Formula & Case & Functional & Remark & E$_{surf}$ (mean of both faces, relative to the equally strained crystal) [J/m²] & Energy relative to the unstrained bulk monoclinic (P21/c) phase [meV per cation] & Energy of the equally strained parent crystal relative to the unstrained bulk monoclinic (P21/c) phase [meV per cation] & Magnitude of the vacuum potential step across the slab [eV] \\
\hline
a free-standing (100) film of 6 cation layers cut from non-polar orthorhombic (Pbcn) HfO2 & indexed on a 4.9 × 5.7 × 5.2 Å cell, at +1.5% biaxial strain, bare & r2SCAN+rVV10 & not checked against measurements & 2.20 & 830.6 & 129.5 & 0.00 \\